DFT results

Formula  Space group  Case  Theory  Result
V-W compound V₇W  R3̄m  (101̄1) face  r²SCAN  WF 3.7 eV
hafnium zinc antimonide (Hf₅ZnSb₃)  P6₃/mcm  (0001) face  r²SCAN  surface energy 1.6 J/m²